We ran r²SCAN on AlO$_4$Ta [Cmmm] and found that its m$_h$* along b is 1.6 mₑ, its a-axis hole effective mass is 1.7 mₑ and its c-axis hole effective mass is 1.8 mₑ. When C$_2$H$_2$BrN$_3$ [Pbca] is calculated with r²SCAN+rVV10, the a-axis hole effective mass is 2.5 mₑ, the c-axis hole effective mass is 3.3 mₑ and the m$_h$* along b is 14 mₑ.